compound & symmetry & method & magnetization M [Bohr magnetons per atom] \\
\hline
Pt8Ga7Sn8Sb & F-43m & r2SCAN & 0.00 \\
Hf2GaN & P6_3/mmc, no. 194 & HSE06 & 0.00 \\
TlAs & P4/nmm, no. 129 & r²SCAN+rVV10 & 0.00 \\
NbSe2 & Pmmn, no. 59 & r²SCAN+rVV10 & 0.01 \\